Computed values

At the transition-state theory on rev-vdW-DF2//r2SCAN+rVV10 level, the reaction O-[C3H9Si]* + MoO2Cl2 → O-MoOCl2(O[C3H9Si])* at a full inhibitor layer of (dimethylamino)trimethylsilane (bound by SiMe3(NMe2) + H* → SiC3H9* + C2H7N; 2.8 per nm²) on non-crystalline SiO$_2$ with 4.1 surface OH groups per square nanometer (1.45 nm² supercell, gas pressure 10 Pa) (remark: not checked against measurements; an unconfirmed saddle; one patch of a glass that a learned potential made; the product can fall back, so it assumes a further step that takes 1 s; the slab has a lower form; with estimated vibrations) shows a log₁₀ of the net reaction rate per surface site (s⁻¹) at 250 °C, side reactions ignored of -13.1, a log₁₀ of the net reaction rate per surface site (s⁻¹) at 400 °C, side reactions ignored of -13.2 and a log₁₀ of the net reaction rate per surface site (s⁻¹) at 550 °C, side reactions ignored of -13.3.